Calculated properties

At the ωB97X-D3(BJ) level, gaseous InEt2⁻ (singlet, anion of: diethylindium) shows a center–ligand internuclear distance R(In–C) of 2.285 angstrom and a C–In–C angle of 93 °.
At the TASK on r2SCAN geometries level, diamond (Fd-3m) with B on 1.56% of the C sites (2.8×10²¹ cm⁻³) (periodic array of neutral dopants, at the undoped r2SCAN lattice, no spin-orbit coupling) (remark: the same calculation in HSE06 missed its lab check) shows a calculated E_g(doped) − E_g(undoped), taken between host-like band edges of -0.119 eV.
According to rev-vdW-DF2, the band of the bend of NH bonded to two Si (mixed with the antisymmetric Si-N stretch of NH bonded to two Si; the higher in wavenumber of 2 such; 9 modes per cell) on β-Si3N4(0001) (NH2: 6.0 nm⁻², NH: 6.0 nm⁻²) (computational cell 1.5 nm² in area) (remark: not checked against measurements) has an IR intensity per cell with the field normal to the surface of 110 km/mol.
According to r2SCAN + transition-state theory, interstitial H in amorphous In-Ga-Zn oxide (In:Ga:Zn = 1:1:2) (162-atom sample no. 2) (remark: a learned potential made the glass; not checked against measurements) has a H/D diffusivity ratio, D_H/D_D, at 100 °C of 1.5, a H/D diffusivity ratio, D_H/D_D, at 200 °C of 1.5, a H/D diffusivity ratio, D_H/D_D, at 300 °C of 1.5 and a H/D diffusivity ratio, D_H/D_D, at 400 °C of 1.4.
At the detailed balance with unit sticking on optB88-vdW//rev-vdW-DF2 level, SiBr2Cl2 adsorbed on Mo/Si-terminated tetragonal MoSi2(110) (remark: the same calculation in rev-vdW-DF2 missed its lab check on binding energies) shows a base-10 logarithm of the desorption rate constant in s⁻¹ at 200 °C of -7.0, a base-10 logarithm of the desorption rate constant in s⁻¹ at 300 °C of -2.9 and a base-10 logarithm of the desorption rate constant in s⁻¹ at 400 °C of -0.1.
According to LAK on r2SCAN geometries, an O atom (bonded to 2 Ga and 1 Zn; 3.30 Å from the defect) at an O vacancy (charge +2; the missing O was bonded to 1 Ga and 2 Zn; nearest metals Ga at 2.0 Å, Ga at 3.0 Å, Zn at 3.0 Å, Zn at 3.0 Å and Ga at 3.1 Å) in amorphous InGaZnO4 cooled from the melt at 270 K/ps (remark: such values missed their lab check; a learned potential made the glass; includes a lasting rearrangement of the glass) has a ¹⁷O C_Q of 3.72 MHz.
At the ωB97X-D3(BJ) level, gaseous Ga(acac)3⁺ (doublet, cation of: tris(acetylacetonato)gallium) shows a shortest centre–ligand Ga–O bond distance of 1.899 angstrom, a center-to-ligand d_max(Ga–O) of 2.114 angstrom, a smallest angle subtended at gallium by two bonded oxygen atoms of 82 ° and a maximum O-Ga-O angle of 173 °.
According to binary-encounter-Bethe (BEB) theory on Hartree-Fock orbitals with an ωB97M-V threshold, gaseous C3H8 (name: propane) (remark: not checked against measurements; its ionization threshold is unsure) has a total electron-impact ionization cross section at 100 eV of 8.30 Å², a total electron-impact ionization cross section at 200 eV of 6.56 Å², a total electron-impact ionization cross section at 500 eV of 3.83 Å² and a total electron-impact ionization cross section at 1000 eV of 2.31 Å².
At the PBEsol on HSE06 geometries level, the model's 24 In atoms bonded to four As in the In0.5Al0.5As in a stack of pseudomorphic In0.5Al0.5As on In0.5Ga0.5As(001) (remark: atoms' shifts narrowly missed their lab check; one small model of the interface; the alloy is an ordered stand-in; includes this model's interface dipole) shows a mean initial-state In 3d BE shift vs. the mean line inside the In0.5Ga0.5As of 0.04 eV, a lowest initial-state In 3d BE shift with respect to the average line position in the In0.5Ga0.5As interior of 0.02 eV and a max ΔBE(In 3d), initial state only, vs. the mean line inside the In0.5Ga0.5As of 0.04 eV.
According to transition-state theory on rev-vdW-DF2//r2SCAN+rVV10, the reaction Ru(chd)(CO)3 → C9H7O3Ru* + H* (by C-H scission, with the H going to the surface's N; Ru(chd)(CO)3 = tricarbonyl(1,3-cyclohexadiene)ruthenium) on bare TiN(100) (1.16 nm² cell, gas at 10 Pa) (remark: this method missed its lab check on sticking probabilities; the product can fall back, so it assumes a further step that takes 1 s; with estimated vibrations) has a common logarithm of the net per-site reaction rate in s⁻¹ at 150 °C, competition from other reactions ignored of -15.0, a common logarithm of the net per-site reaction rate in s⁻¹ at 250 °C, competition from other reactions ignored of -15.1, a common logarithm of the net per-site reaction rate in s⁻¹ at 350 °C, competition from other reactions ignored of -15.1 and a common logarithm of the net per-site reaction rate in s⁻¹ at 450 °C, competition from other reactions ignored of -15.1.
At the r2SCAN level, ZrIr3B4 (P63/m) (r2SCAN-relaxed structure) shows a ⟨v_F⟩ of 3.64 ×10⁵ m/s.
At the r2SCAN+rVV10 level, the reaction O-H* + ZrCl4 → O-ZrCl3* + HCl (first ligand exchange) on hydroxylated monoclinic HfO2(001), with 7.6 bridging OH per nm² (1.06 nm² cell) shows a top of the slab's occupied states referenced to vacuum after the step once any gaseous product has left of -7.95 eV, a slab LUMO energy relative to vacuum after the reaction step (any gaseous product removed) of -3.32 eV and a Δμ_z per cell (z outward, surface after the step minus surface before, any gaseous product removed) of -0.54 e Å.
At the r2SCAN+rVV10 level, adsorbed SnCl4 on the hydroxylated (-111) surface of monoclinic ZrO2, with 4.5 bridging OH groups per nm² (adsorbed without dissociation, 0.75/nm²) (remark: a bond of the surface opens) shows a shortest Cl_ads–Zr_surf bond distance of 2.79 angstrom, a shortest Sn_ads–O_surf bond distance of 2.10 angstrom, a shortest hydrogen bond donated by surface O-H groups, H···Cl distance of 2.08 angstrom and a largest change in Sn-Cl bond length on adsorption of 0.250 angstrom.
According to r2SCAN with HSE06 band edges, the point defect P_i in cassiterite (tin(IV) oxide) (growth conditions chosen to minimise the dopant's formation energy, P chemical potential -1.71 eV referenced to the element) (remark: a lower state may be missing; an unsure finite-size correction; not checked against measurements) has a formation energy in the +5 charge state with the Fermi level at the valence band maximum of -7.66 eV and a defect formation enthalpy with the Fermi energy at midgap of -0.53 eV.
According to r2SCAN, a Zn atom (neighbours O at 2.03, 2.03, 2.03 and 2.18 Å; H at 1.81 Å; nearest metal Ga at 3.03 Å; 1.81 Å from the defect) at interstitial H (charge 0; as H on metal; nearest metals Zn at 1.7 Å, Zn at 1.8 Å, Ga at 3.2 Å, Ga at 3.3 Å and Ga at 3.3 Å) in amorphous oxide of Ga and Zn in the atomic ratio 1:1 (remark: a learned potential made the glass; the structure isn't a minimum in HSE06; the isotropic part lacks core polarization; this form is never the stable one in HSE06) has an isotropic part of the ⁶⁷Zn hyperfine interaction of 4.8 MHz, a zinc-67 principal hyperfine parameter A of smallest magnitude of 0.1 MHz, a ⁶⁷Zn hyperfine principal value (intermediate in magnitude) of -4.8 MHz and a principal value of A(⁶⁷Zn) with the largest magnitude of 19.0 MHz.
According to r2SCAN+rVV10, polar orthorhombic (Pca21) ZrO2 with Mg on 6.25% of the cation sites and compensating vacancies on 3.12% of the O sites ((111) film at 0% biaxial strain, one quasi-random Zr30Mg2O62 cell) has a mean Bader charge on Mg atoms of 1.77 e, a mean Bader charge on Zr atoms of 2.68 e and a mean Bader charge on O atoms of -1.36 e.